DFT results

[PBEsol+SOC] monoclinic ordered Fe₂Pt₂Al₀.₅Ga₀.₅ [P2/m]: net magnetic moment μ = 1.10 μB per atom
[DFT (LDA)] triclinic LiAgAl₂Se₃Te [P1]: calculated minimum direct band gap = 1.764 eV
[DFT-PBEsol] hexagonal LaPtAs (lanthanum platinum arsenide) [P6₃/mmc]: calculated Eg = 0.00 eV
[AM05] monoclinic ordered Ta₀.₇₅Nb₀.₂₅As₀.₂₅P₀.₇₅ [Cm] (remark: doubtful: it includes the strain energy of another functional's geometry): formation energy referenced to the Cm phases of Nb₄AsP₃ and Ta₄AsP₃ = 1.012 meV per atom
[DFT-r2SCAN] hexagonal ordered Ba₀.₂₅Sr₀.₇₅O [P6₃/mmc]: largest normal-mode wavenumber at the simulation cell's Brillouin-zone center = 496.1 1/cm
[DFT-PBEsol] rhombohedral In₃Se₂SF₃ [R32] (remark: without LO-TO splitting): maximum zone-center phonon frequency (no LO-TO splitting) = 341 1/cm
[DFT-HSE06] tetragonal Na₂SeI₄ [I4/mmm]: elastic constant C44 = -0.94 GPa
[vdW-DF-cx] 1T-niobium diselenide, -0.75% uniaxial strain along [1-100]: D(E) averaged from about 0.2 eV below to about 0.2 eV above EF = 0.586 states/eV per atom, mean carrier speed at the Fermi energy = 4.742 10⁵ m/s, strain energy = 0.420 meV per atom, σ (uniaxial, tension positive) = -0.941 GPa
[GLLB-SC] tetragonal bismuth oxyselenide [I4/mmm], +1.5% shear strain between [001] and [110]: calculated minimum direct band gap = 2.497 eV
[PET-OMat-S (machine-learned potential)] orthorhombic Na₂GeBr₂Cl₂ [Cmmm]: bulk modulus B0 = 16 GPa
[PET-OMat-S (machine-learned potential)] tetragonal TaPd₂Al intermetallic [P4/mmm], +2% biaxial strain in the (001) plane, other dimensions held: strain energy = 14.17 meV per atom, mean in-plane stress σ∥ (positive = tensile) = 6.997 GPa
[r2SCAN+SOC] tetragonal Ti₂VPt intermetallic [P4/mmm]: volume = 15.1 Å³/atom
[DFT-HSE06] tetragonal Cs₃AuI₂ (cesium gold iodide) [I4/mmm], on the lattice of Rb3AuI2 (remark: without LO-TO splitting): maximum zone-center phonon frequency (no LO-TO splitting) = 87 1/cm
[DFT-HSE06] trigonal In₂Ga₄PSb₅ [P3m1] (remark: doubtful: the gap is so narrow that the bands may be inverted): conduction-band effective mass = 0.05 m_e
[DFT-PBEsol] KAgMgS2 [P2/c]: volume = 24.6 Å³/atom
[DFT-HSE06] tetragonal HfNiCu intermetallic [I4mm]: wavenumber of the lowest-lying optical phonon at the Brillouin zone centre (negative if imaginary) = 159.6 1/cm
[DFT (LDA)] tetragonal Mo₂Ge (molybdenum germanide) [I4/mmm]: ΔHf = -0.03 eV/atom
[DFT-HSE06] triclinic LaNiO₄ (lanthanum nickel oxide) [P1̄], -1% uniaxial strain along [001] (remark: doubtful): calculated Eg = 2.19 eV
[DFT-r2SCAN] tetragonal BaCuAl₃ intermetallic [I4mm]: ρ(300 K) = 23.0 μΩ-cm
[r2SCAN+rVV10] monoclinic Y₅ScSe₃S₃ [Cm]: volume = 21.9 Å³/atom
[non-SCC DFTB (tight binding)] rutile-type silica, -2% uniaxial strain along [100]: strain energy = 2.918 meV per atom, σ (uniaxial, tension positive) = -6.189 GPa
[DFT-PBEsol] rhombohedral Nb₂RuAl₃ intermetallic [R3̄m]: bulk resistivity × MFP, basal plane = 11.05 10⁻¹⁶ Ω m², ρλ figure of merit for c-axis transport = 13.35 10⁻¹⁶ Ω m², isotropic Poisson ratio (VRH) = 0.279, polycrystalline longitudinal elastic wave velocity vl = 6.709 km/s, polycrystalline transverse sound velocity = 3.713 km/s, ΘD (elastic) = 496.0 K
[DFT-PBEsol] tetragonal scheelite lutetium niobate: calculated Eg = 3.70 eV
[AM05] trigonal LaInCu₂O₄ (lanthanum indium copper oxide) [P3̄m1]: volume = 16.2 Å³/atom
[DFT-HSE06] rhombohedral ordered Cd₀.₅Hg₀.₂₅Zn₀.₂₅S [R3m]: calculated minimum direct band gap = 1.573 eV
[DFT-r2SCAN] orthorhombic CuMg₃Zn₂ intermetallic [Amm2]: volume = 17.6 Å³/atom
[MACE-MPA-0 (machine-learned potential)] cubic HfMn₄Zn intermetallic [F4̄3m]: isotropic shear modulus μ (Hill approximation) = 64.20 GPa, E_VRH = 168.6 GPa, elastic constant C11 = 223.2 GPa, elastic constant C12 = 113.7 GPa, elastic constant C44 = 71.45 GPa, largest normal-mode wavenumber at the simulation cell's Brillouin-zone center = 237.9 1/cm
[DFT-PBEsol] cubic Li₂SrOsO₆ (lithium strontium osmium oxide) [Fm3̄m]: ρ = 4.273 g/cm^3, mean nearest-neighbor separation = 2.133 Å, unit-cell parameter a = 8.447 Å, mean bond length between the Li site and its 12 nearest neighbours = 2.998 Å
[PET-OMat-S (machine-learned potential)] tetragonal ordered Y₃ZnAl₀.₅In₁.₅ [I4mm]: ΔHf = -0.46 eV/atom
[DFT-r2SCAN] rhombohedral TaNb₂C₂ (tantalum niobium carbide) [R3̄m]: ρλ figure of merit for c-axis transport = 9.842 10⁻¹⁶ Ω m²
[HISS] tetragonal SrMg₂Sn₂ intermetallic [I4/mmm]: D(E) averaged from about 0.2 eV below to about 0.2 eV above EF = 0.348 states/eV per atom, elastic constant C11 = 36.95 GPa, elastic constant C12 = 24.68 GPa, elastic constant C13 = 34.98 GPa, elastic constant C33 = 49.73 GPa, elastic constant C44 = -23.79 GPa
[DFT-PBEsol] CuPS3 [P42/mnm], +1.2% uniaxial strain along [001]: wavenumber of the lowest-lying optical phonon at the Brillouin zone centre (negative if imaginary) = 39.19 1/cm